DFT results

Calculations on WMoIrAg [Pmm2, No. 25] with DFT (LDA) yield a longest Mo bond length in the first coordination shell of 2.819 angstrom.
Calculations on NbW₂Mo [Pm, No. 6] (external pressure of 2 GPa) with DFT (r2SCAN) yield a longest Mo bond length in the first coordination shell of 2.785 angstrom and a volume change of -0.724 %.
Calculations on ordered W₀.₇₅Mo₀.₂₅O₃ [Cm, No. 8] (uniaxial strain ε = -1.2% along [100]) with DFT (r2SCAN) yield a longest Mo bond length in the first coordination shell of 1.786 angstrom and an avg. transverse strain ε_T of 0.446 %.
Calculations on W₂MoO₉ [Cmmm, No. 65] with DFT (PBEsol) yield a longest Mo bond length in the first coordination shell of 1.901 angstrom.
With DFT (r2SCAN), we obtain for MoZrS₄ [Cmmm, No. 65] (external pressure of 3 GPa) a longest Mo bond length in the first coordination shell of 2.421 angstrom and a volume change of -2.825 %.
With rev-vdW-DF2, we obtain for WMo3Se8 [Pmm2] (-3.6% biaxial strain in the (010) plane) a longest Mo bond length in the first coordination shell of 2.520 angstrom and a strain perpendicular to the (010) plane of 1.808 %.
Calculations on WMo₂Si₆ [C222, No. 21] (biaxially strained by -1.5% in the (001) plane) with DFT (PBE) yield a longest Mo bond length in the first coordination shell of 2.650 angstrom and a strain perpendicular to the (001) plane of 0.965 %.
With DFT (PBEsol), we obtain for Nb₂WMo₂ [C2/m, No. 12] (uniaxial strain ε = -1.2% along [010]) a longest Mo bond length in the first coordination shell of 3.253 angstrom and an avg. transverse strain ε_T of 0.426 %.
Calculations on ordered W₀.₅Mo₀.₅ [Cmmm, No. 65] with DFT (PBE) yield a longest Mo bond length in the first coordination shell of 2.754 angstrom.
With DFT (PBE), we obtain for a nanosheet of MoO₂Br₂ (+1% equibiaxial in-plane strain) (remark: doubtful) a longest Mo bond length in the first coordination shell of 1.750 angstrom.
Calculations on ordered W₀.₅Mo₀.₅S₀.₅Se₁.₅ [Cm, No. 8] (biaxially strained by -0.8% in the (100) plane) with PBE+D3(BJ) yield a longest Mo bond length in the first coordination shell of 2.532 angstrom and a strain perpendicular to the (100) plane of 0.317 %.
Calculations on ZrTi₂Mo₂N₅ [C2/m, No. 12] (biaxially strained by -1% in the (001) plane) with DFT (PBE) yield a longest Mo bond length in the first coordination shell of 2.317 angstrom and a strain perpendicular to the (001) plane of 0.721 %.